Computed values

crystal, space group, case, method, remark, result
NbPd6Zn, P4/mmm, "neutral Nb antisite on the Zn site (Nb_Zn), cell size N_atoms = 32", r2SCAN, -, average DOS within approximately ±0.4 eV of the Fermi level 0.321 states/eV per atom
Sr3Al2Si2, Immm, "Sn dopant on a Si site (Sn_Si), dopant: Sn, 5.56%", r2SCAN+D3(BJ), -, average DOS within approximately ±0.4 eV of the Fermi level 0.284 states/eV per atom
ScCoPdAl, F-43m, -, r2SCAN, -, average DOS within approximately ±0.4 eV of the Fermi level 0.310 states/eV per atom; near-EF spin polarization 51.53 %; highest spin moment of any atom 1.381 Bohr magnetons
Pt5Cu3, P1, "Pd substituting for Pt (site 4 of 5), 1 in 15", r2SCAN+rVV10, -, average DOS within approximately ±0.4 eV of the Fermi level 0.814 states/eV per atom
IrPt2Al3, I4/mmm, "neutral Al-site vacancy (V_Al) (next to 4 Al, 4 Ir and 4 Pt), cell size N_atoms = 24", r2SCAN, doubtful, average DOS within approximately ±0.4 eV of the Fermi level 0.213 states/eV per atom
V3Rh5, Amm2, "neutral vanadium-site vacancy (v_V) (site 1 of 3), cell size N_atoms = 32", r2SCAN, -, average DOS within approximately ±0.4 eV of the Fermi level 0.832 states/eV per atom; near-EF spin polarization 15.06 %; net spin magnetic moment per cell 9.867 Bohr magnetons; highest spin moment of any atom 1.392 Bohr magnetons
MgPd2Cu, C2/m, -, HSE06, -, average DOS within approximately ±0.4 eV of the Fermi level 0.167 states/eV per atom
Rh2SnPb3, Fmm2, -, HSE06, -, average DOS within approximately ±0.4 eV of the Fermi level 0.416 states/eV per atom; ΔH_mix relative to RhSn2 (I4/mcm) and RhPb2 (I4/mcm) 15.93 meV/atom
CaRu2Ga5, C2/m, -, PBEsol, -, average DOS within approximately ±0.4 eV of the Fermi level 0.452 states/eV per atom
BaMgAg, Pnma, "Pb dopant on a Mg site (Pb_Mg), 1 in every 8 substituted", r2SCAN, -, average DOS within approximately ±0.4 eV of the Fermi level 0.595 states/eV per atom
SrY3In4, P4/mmm, "neutral Y antisite on the In site (Y_In), cell size N_atoms = 32", r2SCAN, -, average DOS within approximately ±0.4 eV of the Fermi level 0.688 states/eV per atom
VCo3, Pm-3m, -, PBEsol, -, average DOS within approximately ±0.4 eV of the Fermi level 1.000 states/eV per atom
LaRh2P2, I4/mmm, -, BEEF-vdW, -, average DOS within approximately ±0.4 eV of the Fermi level 0.425 states/eV per atom
Co7Cu3, P-6m2, -, mBEEF, -, average DOS within approximately ±0.4 eV of the Fermi level 0.663 states/eV per atom; near-EF spin polarization -58.43 %; highest spin moment of any atom 1.814 Bohr magnetons
Ba4PdCuZn2, P-6m2, "In dopant on a Pd site (In_Pd), 1 in every 4 substituted", r2SCAN, -, average DOS within approximately ±0.4 eV of the Fermi level 0.824 states/eV per atom
AlB2, P6/mmm, -, SOGGA, -, average DOS within approximately ±0.4 eV of the Fermi level 0.124 states/eV per atom
YSc2Hf3CN5, Cm, -, LDA, -, average DOS within approximately ±0.4 eV of the Fermi level 0.187 states/eV per atom
Zr2RuSi2, Immm, -, vdW-DF2, -, average DOS within approximately ±0.4 eV of the Fermi level 0.623 states/eV per atom
SrAuSbSe3, P21/m, -, r2SCAN, -, average DOS within approximately ±0.4 eV of the Fermi level 0.083 states/eV per atom
Nb2MnPd, P4/mmm, "Co substituting for Pd, 1 in 8", r2SCAN, -, average DOS within approximately ±0.4 eV of the Fermi level 0.733 states/eV per atom
Pt3ZrTeSe7, P3m1, "neutral native Zr interstitial (Zr_i), cell size N_atoms = 36", GFN1-xTB (tight binding), -, average DOS within approximately ±0.4 eV of the Fermi level 0.842 states/eV per atom
MgAu5Al, P4/mmm, -, PBEsol, -, average DOS within approximately ±0.4 eV of the Fermi level 0.287 states/eV per atom
FeIr3, Pm-3m, "Mo dopant on a Fe site (Mo_Fe), dopant: Mo, 25%", optB88-vdW, -, average DOS within approximately ±0.4 eV of the Fermi level 0.985 states/eV per atom; near-EF spin polarization 10.98 %; net spin magnetic moment per cell 9.804 Bohr magnetons; highest spin moment of any atom 2.713 Bohr magnetons
Ni5GeSi, P4/mmm, "In dopant on a Ge site (In_Ge), 1 in every 4 substituted", optB88-vdW, -, average DOS within approximately ±0.4 eV of the Fermi level 0.583 states/eV per atom